r2SCAN meta-GGA predicts that monoclinic Ni6 Rh2 Zn1 (space group C2/m, #12) has a net spin moment of 0.65 Bohr magnetons per atom. r2SCAN meta-GGA predicts that tetragonal Pd2 Pt1 Rh1 (space group P4/mmm, #123) has a net spin moment of 0.57 Bohr magnetons per atom. r2SCAN meta-GGA predicts that hexagonal Ga1 Mn1 S7 Y3 (space group P63, #173) has a net spin moment of 0.00 Bohr magnetons per atom. r2SCAN+U predicts that MgMn5Ti(PO4)6 (space group P1) has a net spin moment of 0.35 Bohr magnetons per atom. r2SCAN meta-GGA predicts that hexagonal B1 Fe1 Nb1 (space group P-62m, #189) has a net spin moment of 0.12 Bohr magnetons per atom. r2SCAN meta-GGA gives tetragonal F11 Os2 Sr1 (space group I4/mcm, #140) a net spin moment of 0.36 Bohr magnetons per atom. r2SCAN meta-GGA predicts that cubic In1 Mg1 Y6 (space group Pm-3, #200) has a net spin moment of 0.00 Bohr magnetons per atom. r2SCAN meta-GGA predicts that monoclinic Pd1 Sn2 Ti8 (space group C2/m, #12) has a net spin moment of 0.00 Bohr magnetons per atom. r2SCAN meta-GGA gives V4Mn2Zn3C3 (space group C2/c) a net spin moment of 0.42 Bohr magnetons per atom. r2SCAN+U+rVV10 gives monoclinic Br1 Cl4 Rb1 V1 (space group C2/m, #12) a net spin moment of 0.14 Bohr magnetons per atom. r2SCAN meta-GGA gives orthorhombic Fe2 Mn1 (space group Cmcm, #63) a net spin moment of 3.12 Bohr magnetons per atom. r2SCAN+rVV10 predicts that rhombohedral Eu1 P2 Sn2 (space group R-3m, #166) has a net spin moment of 1.40 Bohr magnetons per atom.